First-principles data

We ran HISS on an O vacancy with added NH near the interface of amorphous HfO2 on amorphous InGaZn4O7 (0.6 Å into the a-InGaZn4O7 from interface 1) (remark: one site in one model; the passivant doesn't stay bonded at the defect; includes a wider rearrangement of the stack; an unsure charge correction; its depth differs with its charge; the same calculation in HSE06 missed its lab check) and found that its transition level above valence band of amorphous InGaZn4O7 (+6/0) is 2.35 eV.

When C on O's site with added H near the interface of amorphous Al2O3 on amorphous InGaZn4O7 (0.3 Å into the amorphous Al2O3 from interface 1) is calculated with HISS (remark: one site in one model; a metastable level in HSE06; the passivant doesn't stay bonded at the defect; includes a wider rearrangement of the stack; the same calculation in HSE06 missed its lab check), the transition level above valence band of amorphous InGaZn4O7 (+5/+4) is 3.02 eV.